First-principles data

reaction TaI5(g) + (CH3)2NNH2(g) → TaN(s) + HCN(g) + 2 H2(g) + 5/2 I2(g) + CH3(g) / r2SCAN+rVV10//rev-vdW-DF2 (remark: this method missed its lab check, putting depositions too far uphill) / electronic reaction energy: 4.13 eV / reaction free energy with each gas at 1 bar (200 °C): 0.58 eV / reaction free energy with each gas at 1 bar (300 °C): -0.02 eV / reaction free energy with each gas at 1 bar (400 °C): -0.61 eV
hydroxylated β-Ga2O3(010), with 5.8 terminal OH and 5.8 bridging OH per nm², C atom (in CHO2; bonded to H and 2 O) of the adsorbed product of the step OH* + HCOOH → O2CH* + H2O, coverage 0.73 per nm² / r2SCAN ΔSCF on r2SCAN+rVV10 geometries (remark: its lab check passed, but had no case like this; the product may have lower forms; less sure, as electrons probably drifted into a level that the hole pulls down) / core-level C 1s binding energy (from the vacuum level of the adsorbate-free surface, calibrated to one measured line): 293.88 eV
C54 TiSi₂ (131) twin boundary with Zn substituting for Si, 2.74 solute atoms per nm², with a the shortest axis and c the longest / PBEsol + Landauer transport (remark: the same calculation in r2SCAN missed its lab check on pure metals' clean boundaries; may not be converged) / specific resistance added to the clean boundary's: -0.16 fΩ m² / specific resistance: 1.76 fΩ m² / mean electron reflection probability: 52.3 % / Landauer conductance per area: 0.2970 ×10¹⁵ S/m²
otherwise clean Si (001)-2×1 surface with +1.5% in-plane lattice strain, reaction SiH2* → SiH* + H* (decomposition of an adsorbed fragment; the group's H moves to a surface Si atom that is two bonds from its site) bridging the two atoms of one dimer (Si and Si), 2.44 nm² surface cell / transition-state theory on HSE06-D3(BJ)//r2SCAN+rVV10 (remark: r2SCAN+rVV10 missed its lab check on barriers; the path was followed in a higher electronic state) / log10 of the rate constant of crossing the barrier in s⁻¹ (400 °C): 4.3 / log10 of the rate constant of crossing the barrier in s⁻¹ (600 °C): 6.3 / log10 of the rate constant of crossing the barrier in s⁻¹ (800 °C): 7.6 / log10 of the rate constant of crossing the barrier in s⁻¹ (1000 °C): 8.4
N-vacancy defect near the interface between HfO₂ and GaN(0001), in GaN, 1.5 Å from interface 1 (GaN (0001), Ga face, against HfO₂), 4 Ga neighbours / DFT (r2SCAN) (remark: one site in one model; not converged with the cell's size; the same calculation in HSE06 missed its lab check) / effective correlation energy U (charge -1): 1.08 eV / effective correlation energy U (charge -2): 0.01 eV
In-Ga-Zn oxide (amorphous, 2:1:2 metal atomic ratio), Zn atom (bonded to 3 O and 1 H; to 4 O without the defect; 1.71 Å from the defect) at an O vacancy with one H 2.3 Å away (charge -1; as H on metal; the missing O was bonded to 2 In and 1 Zn; the metals nearest to the vacant site are In at 1.6 Å, In at 1.8 Å, Zn at 2.3 Å, Zn at 2.8 Å and Zn at 3.3 Å) / LAK on r2SCAN geometries (remark: such values missed their lab check; a learned potential made the glass; metals trap two of the electrons, and in HSE06 such forms are almost never as stable as charge +1) / quadrupole coupling C_Q of ⁶⁷Zn: 34.4 MHz
bare GaN(101̄0) surface, ordered monolayer of the thiol C4H10S (R-SH → RS* + H*, R = butyl, H* on a surface anion), 2.43 molecules per square nanometre, with 2 in the computational cell / rev-vdW-DF2 (remark: not checked against measurements) / reaction energy per molecule (from the uncoated surface and the gas, negative if favourable): -3.00 eV / reaction energy per area (from the uncoated surface and the gas, negative if favourable): -7.3 eV/nm²
amorphous Al₂O₃ surface at a coverage of 7.2 OH per nm², C atom (bonded to 3 H and Hf) of intact adsorbed Hf(MeCp)2Me(OMe), surface coverage 0.45 nm⁻² / r2SCAN ΔSCF on r2SCAN+rVV10 geometries (remark: its lab check passed, but had no case like this; one small patch, and a learned potential made the glass; the surface is metastable, as it has a lower form; a bond of the surface opens) / core-level C 1s binding energy (from the vacuum level of the adsorbate-free surface, calibrated to one measured line): 287.71 eV
bare anatase TiO2(101), Cl atom (in ClF2; bonded to 2 F, and to O of the surface) of reacted ClF3 (split into ClF2 (on O) and F (on Ti)), coverage 0.86 per nm² / PBEsol ΔSCF on r2SCAN+rVV10 geometries (remark: not checked against measurements; other products may be lower; less sure, as electrons probably drifted into a level that the hole pulls down) / core-level Cl 2p3/2 binding-energy shift (relative to Cl bonded to 3 F in gaseous ClF3): -3.23 eV
near-interface Ge dangling bond with three Ge back-bonds at Al₂O₃/Ge(001), 0.6 Å into the Ge from interface 2, the lower (001) face of Ge against Al2O3, total charge 0, reaction: Ge-H → bare Ge + H in a nearby bond / DFT (r2SCAN) (remark: one path at one site in one model; not checked against measurements) / forward barrier: 1.94 eV / reverse barrier: 0.71 eV / reaction energy (final less initial state): 1.23 eV
H₂O₂* dissociation to OOH* + H* on Cl/Rh(111) with 6.0 Cl atoms/nm², surface cell area 1.01 nm² / harmonic transition-state theory on r2SCAN+rVV10//rev-vdW-DF2 (remark: the same calculation in rev-vdW-DF2 missed its lab check on clean surfaces' barriers; any barrier to entering the layer is left out; the slab's lower magnetic state isn't used) / log10 of the reaction probability per collision from the gas (300 °C, if the layer doesn't block it): -1.8
the reaction IrCl(CO)3* → Ir(CO)3* + Cl* on Ir(111) precovered with 15.5 Zn per nm², 1.03 nm² cell / optB88-vdW//rev-vdW-DF2 (remark: the same calculation in rev-vdW-DF2 missed its lab check on clean surfaces' barriers; DFT didn't follow the whole path; it binds differently on the clean surface) / energy of the transition state less that on the clean surface, both relative to the gas: 1.83 eV
SiH₄* dissociation to SiH₃* + H* on Si/Ru(101̄5) with 5.9 Si atoms/nm², surface cell area 1.35 nm² / harmonic transition-state theory on r2SCAN+rVV10//rev-vdW-DF2 (remark: the same calculation in rev-vdW-DF2 missed its lab check on clean surfaces' barriers; no saddle was found on the path) / log10 of the backward rate constant in s⁻¹ (300 °C, per site at unit coverages): 2.6 / log10 of the reaction probability per collision from the gas (300 °C): 0.0
indium gallium oxide (amorphous, 2 In per 1 Ga), O atom (bonded to 2 In and 1 Ga; 2.32 Å from the defect) at interstitial H (charge +1; as a hydroxyl; nearest metals In at 2.4 Å, In at 2.4 Å, In at 3.0 Å, Ga at 3.1 Å and Ga at 3.1 Å) / DFT (r2SCAN) (remark: such values missed their lab check; a learned potential made the glass) / quadrupole coupling C_Q of ¹⁷O: 5.12 MHz / field-gradient asymmetry η: 0.16
Ge on Ga's site with added H near the interface of Al2O3 on GaN(0001), 3.5 Å into the GaN from interface 1, the Ga face, (0001), of GaN against Al2O3 / hybrid DFT (HSE06) (remark: one site in one model; the passivant doesn't stay bonded at the defect; its depth differs with its charge; not checked against measurements) / passivation reaction energy (negative if exothermic) exchanging atoms with H2 molecules (Fermi level at mid-gap of GaN): -0.17 eV
cubic SrTiO3 (space group Pm-3m), vanadium (V, which isn't a vacancy) on Sr's site / DD-RSH-CAM (remark: less sure for a partly filled d or f shell; this method missed its lab check) / transition level above valence band (+3/+2): 1.49 eV / transition level below conduction band (+3/+2): 2.78 eV / transition level above valence band (+2/+1): 1.80 eV / transition level below conduction band (+2/+1): 2.47 eV / transition level above valence band (+1/0): 3.18 eV / transition level below conduction band (+1/0): 1.08 eV